{"formula": "ordered Si0.5Ge0.5", "sg": "C2, no. 5", "case": "neutral V_Ge center (site 3 of 3), 30-atom supercell", "xc": "HSE06", "calculated ε(lowest unoccupied) − ε(highest occupied) [eV]": 0.000}
{"formula": "SnSi10C", "sg": "Pm, no. 6", "case": "neutral V_Si center (site 7 of 10), 48-atom supercell", "xc": "HSE06", "calculated ε(lowest unoccupied) − ε(highest occupied) [eV]": 0.000}
{"formula": "zinc-blende HgSe", "sg": "F-43m", "xc": "r²SCAN", "calculated ε(lowest unoccupied) − ε(highest occupied) [eV]": 0.000}
{"formula": "ZrTi2SnS8", "sg": "P2/m, no. 10", "case": "neutral Sn_i center, 24-atom supercell", "xc": "HSE06+D3(BJ)", "calculated ε(lowest unoccupied) − ε(highest occupied) [eV]": 0.000}
{"formula": "laitakarite (Bi4Se3)", "sg": "R-3m", "case": "Cr substituting for Bi (6-fold site), 1 in 16", "xc": "HSE06+D3(BJ)", "remark": "doubtful: the moment doesn't fit the electron count, so bands are partly filled on this k-mesh", "calculated ε(lowest unoccupied) − ε(highest occupied) [eV]": 0.000, "total spin moment per cell [Bohr magnetons]": 4, "largest local magnetic moment (spin contribution) [Bohr magnetons]": 3.500}
{"formula": "ZnSnSb2", "sg": "I-42d, no. 122", "xc": "r²SCAN", "calculated ε(lowest unoccupied) − ε(highest occupied) [eV]": 0.148}
{"formula": "Tl3SeI", "sg": "P6_3/mmc, no. 194", "case": "neutral V_Se center, 30-atom supercell", "xc": "HSE06", "remark": "doubtful: the k-points may have missed a band edge, or a crossing of bands", "calculated ε(lowest unoccupied) − ε(highest occupied) [eV]": 0.754}
{"formula": "Fr3IrF6", "sg": "Fm-3m", "case": "neutral Ir interstitial, 30-atom cell", "xc": "HSE06", "calculated ε(lowest unoccupied) − ε(highest occupied) [eV]": 1.839, "total spin moment per cell [Bohr magnetons]": 1}
{"formula": "melilite-type Sr2ZnSi2O7", "case": "B_Si center, 1 out of 8", "xc": "DD-r²SCANH", "calculated ε(lowest unoccupied) − ε(highest occupied) [eV]": 4.846, "total spin moment per cell [Bohr magnetons]": 1, "largest local magnetic moment (spin contribution) [Bohr magnetons]": 0.658}
{"formula": "Sb6S2Se3Te4", "sg": "P1, no. 1", "xc": "rev-vdW-DF2", "calculated ε(lowest unoccupied) − ε(highest occupied) [eV]": 0.132}
{"formula": "HfPtGe", "sg": "Pnma", "case": "Sn substituting for Ge, 1 in 8", "xc": "mBJ", "calculated ε(lowest unoccupied) − ε(highest occupied) [eV]": 0.000}
{"formula": "21R-SiC", "sg": "R3m", "case": "W substituting for Si (site 3 of 7), 14.3% W", "xc": "r²SCAN", "calculated ε(lowest unoccupied) − ε(highest occupied) [eV]": 0.000}
{"formula": "zinc-blende InSb", "sg": "F-43m", "case": "Au substituting for In, 1 in 16", "xc": "mBEEF", "calculated ε(lowest unoccupied) − ε(highest occupied) [eV]": 0.000}
{"formula": "ordered GaAs0.8Sb0.2", "sg": "I-4m2, no. 119", "case": "neutral V_As center (site 1 of 2), 30-atom supercell", "xc": "EV93", "calculated ε(lowest unoccupied) − ε(highest occupied) [eV]": 0.000}
{"formula": "Gd2CuS2Te2O14", "sg": "P-1, no. 2", "xc": "HSE06", "calculated ε(lowest unoccupied) − ε(highest occupied) [eV]": 4.072, "largest local magnetic moment (spin contribution) [Bohr magnetons]": 6.936}
{"formula": "AgNCO", "sg": "P21/m", "case": "neutral C vacancy, 32-atom cell", "xc": "DD-r²SCANH", "calculated ε(lowest unoccupied) − ε(highest occupied) [eV]": 2.931, "total spin moment per cell [Bohr magnetons]": 2, "largest local magnetic moment (spin contribution) [Bohr magnetons]": 0.518}
{"formula": "RaCd2P2", "sg": "P-3m1, no. 164", "case": "Ge_P center, 1 out of 12", "xc": "HSE06", "calculated ε(lowest unoccupied) − ε(highest occupied) [eV]": 0.000}
{"formula": "Al6Ge5", "sg": "R-3c, no. 167", "case": "Ru_Al center, 1 out of 24", "xc": "HSE06", "calculated ε(lowest unoccupied) − ε(highest occupied) [eV]": 0.000}
{"formula": "HfSn3O8", "sg": "Immm, no. 71", "case": "neutral V_Sn center (site 2 of 2), 24-atom supercell", "xc": "DD-r²SCANH", "calculated ε(lowest unoccupied) − ε(highest occupied) [eV]": 2.872, "total spin moment per cell [Bohr magnetons]": 4, "largest local magnetic moment (spin contribution) [Bohr magnetons]": 0.924}
{"formula": "Sn5Ge2Si5", "sg": "P1, no. 1", "case": "neutral V_Ge center (next to 2 Si and 2 Sn), 24-atom supercell", "xc": "HSE06", "calculated ε(lowest unoccupied) − ε(highest occupied) [eV]": 0.000}
{"formula": "L12 Pd3Sn", "sg": "Pm-3m", "case": "Pb substituting for Sn, 1 in 8", "xc": "r²SCAN+rVV10", "calculated ε(lowest unoccupied) − ε(highest occupied) [eV]": 0.000}
{"formula": "MgPbSn2Te4", "sg": "P2/m, no. 10", "xc": "evGW@r²SCAN", "calculated ε(lowest unoccupied) − ε(highest occupied) [eV]": 0.128}
{"formula": "ordered WSe1.25Te0.75", "sg": "P3m1, no. 156", "xc": "MS2", "calculated ε(lowest unoccupied) − ε(highest occupied) [eV]": 0.115}
{"formula": "NiZrF6", "sg": "R-3, no. 148", "case": "neutral V_Ni center, 32-atom supercell", "xc": "MN15", "calculated ε(lowest unoccupied) − ε(highest occupied) [eV]": 0.000}